When [Cr(HO2)2(H2O)4]+ in aqueous media (octahedral, quartet, ligand bound by 2 O, protonated at O ×2; ligand, in any protonation state: peroxide) is calculated with B3LYP-D4/C-PCM with no outer waters, the Cr–O bond distance to the ligand is 1.906 Å, the shortest chromium–water bond length is 2.043 Å and the Cr–H2O bond length (max) is 2.079 Å.